formula & case & method & remark & result \\
\hline
clean Cu(100) & reaction [C4H9S]* + MoCl5 → Cl* + [C4H9S]MoCl4 at a full inhibitor layer of butanethiol (bound by BuSH → C4H9S* + ½ H2; 5.9 per nm²), less one molecule per cell,, 10 Pa gas pressure, 1.01 nm² cell & transition-state theory on r2SCAN+rVV10 & not checked against measurements; from a constrained structure, not a true saddle; the adsorbed precursor is ionized, so this holds only at about one per cell; the reference layer relaxed to a lower form; the top may be a constrained point on the way into the layer; with estimated vibrations & Arrhenius activation energy of the reaction from the adsorbed state (400 °C) 0.53 eV; log10 of the prefactor of the reaction from the adsorbed state in s⁻¹ (400 °C) 12.2; log10 of the rate constant of the reaction from the adsorbed state in s⁻¹ (400 °C) 8.2 \\
bare NiSi(010), in the setting Pnma, whose b is the shortest axis & reaction MoO2Cl2 → MoO2Cl* + Cl*, 1.13 nm² cell, gas at 10 Pa & transition-state theory on r2SCAN+rVV10 & this method missed its lab check on sticking probabilities; a higher saddle may lie on the way; a structure isn't fully relaxed; includes a rearrangement of the surface; its electronic state is in doubt; the adsorbed molecule has a nearly broken bond; the path was followed in a higher electronic state; the saddle may be that of another motion; the slab has a lower form & Arrhenius activation energy of the reaction from the adsorbed state (250 °C) 1.68 eV; log10 of the prefactor of the reaction from the adsorbed state in s⁻¹ (250 °C) 12.5; log10 of the rate constant of the reaction from the adsorbed state in s⁻¹ (250 °C) -3.6; log10 of the forward rate per site in s⁻¹, ignoring the reverse reaction (250 °C) -3.6 \\
NH2-covered SiO2(101) in the α-cristobalite phase with an areal density of 4.9 NH2/nm² & reaction N-H* + Hf(NEtMe)4 → N-Hf(NEtMe)3* + HNEtMe (Hf(NEtMe)4 = tetrakis(ethylmethylamido)hafnium), 10 Pa gas pressure, 1.63 nm² cell & transition-state theory on r2SCAN+rVV10 & this method missed its lab check on sticking probabilities; the slab has a lower form; the surface is metastable, as it has a lower form & Arrhenius activation energy of the reaction from the adsorbed state (250 °C) 0.32 eV; log10 of the prefactor of the reaction from the adsorbed state in s⁻¹ (250 °C) 12.2; log10 of the rate constant of the reaction from the adsorbed state in s⁻¹ (250 °C) 9.1; log10 of the reverse rate constant in s⁻¹ (250 °C) 7.4; log10 of the reaction probability per collision (250 °C) -4.4 \\
monoclinic HfO2(-111) hydroxylated to 2.3 OH/nm² at terminal sites and 2.3 OH/nm² at bridging sites & reaction [C6H5N]H* + Ru(EtCp)2 → [C6H5N]Ru(EtCp)* + EtCpH (Ru(EtCp)2 = bis(ethylcyclopentadienyl)ruthenium) at a full inhibitor layer of aniline (bound by aniline + OH* → C6H6N* + H2O; 4.6 per nm²), 10 Pa gas pressure, 1.31 nm² cell & transition-state theory on optB88-vdW//r2SCAN+rVV10 & not checked against measurements; from a constrained structure, not a true saddle; with estimated vibrations & Arrhenius activation energy of the reaction from the adsorbed state (250 °C) 10.56 eV; log10 of the rate constant of the reaction from the adsorbed state in s⁻¹ (250 °C) -88.5; log10 of the reaction probability per collision (250 °C) -100.2 \\